Computed values

| Formula | Space group | Case | Functional | Result |
|---|---|---|---|---|
| AgAl3P2Te2 | P-4m2 | - | G0W0 from r2SCAN | calculated QP gap at the G0W0 level 1.58 eV |
| TiCu3Zn intermetallic | Cmcm | (001)-oriented surface | r²SCAN | WF 4.47 eV |
| Be8Ge8SbAs3P12 | C2 | - | r2SCANh | mean atomic volume 18.2 Å³/atom |
| lithium rhenium bromide (Li2ReBr6) | R-3 | - | HSE | calculated min. direct gap 2.79 eV |